Simulation summary

NaLi2TaS4 (No. 121) by DFT-r2SCAN → electronic permittivity 3.92, lowest optical vibration at Γ 88 cm⁻¹, highest vibration at Γ, with the longitudinal shift 455 cm⁻¹, mean frequency of the polar vibrations 185 cm⁻¹
TiGeO4 (No. 109) by DFT-r2SCAN → electronic permittivity 5.57, lowest optical vibration at Γ 59 cm⁻¹, highest vibration at Γ, with the longitudinal shift 834 cm⁻¹
RbLuS2 (R-3m) by DFT-r2SCAN → electronic permittivity 4.57
LaTaON2 (No. 5) by DFT-r2SCAN → electronic permittivity 8.94, lowest optical vibration -73 cm⁻¹, highest vibration at Γ, with the longitudinal shift 975 cm⁻¹, largest principal refractive index 3.11, largest principal Born charge of Ta 8.85 e
CsBa2LuS4 (No. 65) by DFT-r2SCAN → electronic permittivity 4.61
NaCaBO3 (No. 176) by DFT-r2SCAN → electronic permittivity 2.65, lowest optical vibration at Γ 87 cm⁻¹, highest vibration at Γ, with the longitudinal shift 1359 cm⁻¹
Li2CaGeO4 (No. 121) by DFT-r2SCAN → electronic permittivity 3.13, lowest optical vibration at Γ 184 cm⁻¹, highest vibration at Γ, with the longitudinal shift 811 cm⁻¹, lowest polar vibration 184 cm⁻¹, static birefringence 0.62
KCuSe (No. 194) by DFT-r2SCAN → electronic permittivity 6.44